Computed values

Formula & Symmetry & System & Method & P–N nearest-neighbour bond length for charge -5 [angstrom] & P off-site displacement, q = -5 [angstrom] \\
\hline
β-Si$_{3}$N$_{4}$ & P6$_{3}$/m & P substitutional on Si (PSi) & DD-RSH-CAM & 1.85 & 2.41 \\